At the DFT-r2SCAN level, hexagonal Ba2PtCuSb2 (No. 187) ((0001) in-plane biaxial strain of +3%) shows a lattice parameter a of 4.707 Å, a length of lattice vector c of 9.636 Å, a volumetric mass density of 6.978 g/cm3, a mean nearest-neighbor separation of 3.014 Å, a shortest center-to-vertex distance in the Cu coordination polyhedron of 2.717 Å and a longest Cu bond length in the first coordination shell of 2.717 Å. According to rVV10, monoclinic C4H2N2S4 (No. 14) (P = 4.5 GPa) has a lattice parameter a of 5.047 Å, a b lattice parameter of 9.714 Å, a length of lattice vector c of 6.887 Å, a volumetric mass density of 2.293 g/cm3, a mean nearest-neighbor separation of 1.360 Å and a mean distance between the S site and its first-shell neighbors of 1.674 Å. At the DFT-PBEsol level, rhombohedral USn (No. 166) (under uniaxial strain of +0.8% in the [0001] direction) shows a lattice parameter a of 3.077 Å, a length of lattice vector c of 16.67 Å, a volumetric mass density of 12.99 g/cm3, a mean nearest-neighbor separation of 3.077 Å, a shortest center-to-vertex distance in the Sn coordination polyhedron of 3.077 Å and a longest Sn bond length in the first coordination shell of 3.298 Å. According to DFT-r2SCAN, triclinic Os2Sb2TeS (No. 2) (under uniaxial strain of -2.4% in the [010] direction) has a lattice parameter a of 6.418 Å, a b lattice parameter of 6.321 Å, a length of lattice vector c of 6.509 Å, a volumetric mass density of 10.63 g/cm3, a mean nearest-neighbor separation of 2.501 Å and a shortest center-to-vertex distance in the Os coordination polyhedron of 2.360 Å.